formula & space group & system & method & result \\
\hline
Co5Pd2Ni5 & C2/m, monoclinic & -1% (010) biaxial strain & r2SCAN meta-GGA & atomic volume 11.4 A^3/atom \\
PtGeO2 & P4/nmm, tetragonal & - & HSE06 hybrid DFT & theoretical bandgap 0.00 eV \\
Cs2RbAsF6 & Fm-3m & +2.4% biaxial strain in the (110) plane & MACE-MPA-0 (machine-learned potential) & atomic volume 22.6 A^3/atom \\
Hf5Al4 & P63/mcm, hexagonal & - & GGA-PBEsol & density of states within about 0.4 eV of the Fermi energy 0.795 states/eV per atom \\
Au3AgSn3 & Cm, monoclinic & - & GGA-PBEsol & density ρ 11.63 g/cm³; mean nearest-neighbor separation 2.773 Å; a 13.15 Å; b-axis lattice constant 4.307 Å; unit-cell edge length c 5.589 Å; β (conventional cell) 107.9 ° \\
Sn2Pb5Si & Pmm2, orthorhombic & - & LAK & density of states within about 0.2 eV of the Fermi energy 0.197 states/eV per atom \\
Ca2AuC & Cmcm, orthorhombic & - & PET-MAD-S 1.6 (machine-learned potential) & Voigt–Reuss–Hill shear modulus 21.24 GPa; E_Hill 56.55 GPa; ν_H 0.332; isotropic aggregate V_P 3.828 km/s; S-wave velocity of the polycrystalline material 1.922 km/s; Debye temperature from elastic constants 233.0 K \\
ZrNiSi & P-62m, hexagonal & - & PET-OMat-S (machine-learned potential) & atomic volume 15.1 A^3/atom \\